Computed values

At the RPBE//rev-vdW-DF2 level, H2O(ads) on Ru(10-15) with an initial acetylacetonate coverage of 1.8 per nm² (1.69 nm² cell, acac: acetylacetonate) (remark: the same calculation in rev-vdW-DF2 missed its lab check on clean surfaces; the clean surface's cell may differ in width) shows a ΔΔE_ads vs. clean surface (positive = weaker binding) of -0.14 eV.